DFT results

Within GGA-PBEsol, half-Heusler TiNiGe [F-43m] (+2.4% uniaxial strain along [111], other dimensions held) is found to have a directionally averaged hole effective mass (harmonic mean) of 0.868 m₀, an energy difference ΔE with respect to the unstrained lattice of 7.080 meV per atom and a uniaxial stress σ (positive in tension) of 6.555 GPa.

TiSOCl₆ [P1̄, No. 2] (ε_biax = -3% in the (001) plane) was studied in r2SCAN+D3(BJ) (remark: doubtful), where its directionally averaged hole effective mass (harmonic mean) equals 2.400 m₀.

Sr2Sc2O5 [P4/mmm] (-3% uniaxial strain along [100]) was studied in HSE06 (remark: doubtful), where its directionally averaged hole effective mass (harmonic mean) equals 1.127 m₀.

Ca₃PClBr₂ [P4/mmm, No. 123] was studied in SCAN, where its directionally averaged hole effective mass (harmonic mean) equals 0.457 m₀.

ordered Sn₀.₅Ge₀.₅Sc₂S₄ [R3m, No. 160] was studied in LDA, where its directionally averaged hole effective mass (harmonic mean) equals 0.871 m₀.

Within HSE06, H4MnAs3NS6 [R3] (+2.25% biaxial strain in the (0001) plane, other dimensions held) (remark: doubtful) is found to have a directionally averaged hole effective mass (harmonic mean) of 3.104 m₀.

Ag₂MgSiO₄ [I4̄, No. 82] was studied in TASK (remark: doubtful), where its directionally averaged hole effective mass (harmonic mean) equals 2.436 m₀.

Within r²SCAN, ordered Cd₀.₂₅Hg₀.₂₅Zn₀.₅Te [Amm2, No. 38] (Cm atomic arrangement with 46% mixed pairs) is found to have a directionally averaged hole effective mass (harmonic mean) of 0.180 m₀ and a total energy with respect to the Pm configuration with 46% unlike-atom pairs of 6.966 meV per atom.

Mg6SSeTe4 [P3m1] was studied in mBEEF, where its directionally averaged hole effective mass (harmonic mean) equals 0.659 m₀.

SrPbW2O8 [I-4] was studied in AK13, where its directionally averaged hole effective mass (harmonic mean) equals 2.521 m₀.

ordered Zr₀.₇₅Ti₀.₂₅O₂ [P4̄3m, No. 215] (ε_biax = +2.4% in the (001) plane, all other strains zero) was studied in HSE06 (remark: doubtful), where its directionally averaged hole effective mass (harmonic mean) equals 2.764 m₀.

BSe [R3̄m, No. 166] (at 3 GPa) was studied in LDA, where its directionally averaged hole effective mass (harmonic mean) equals 0.486 m₀.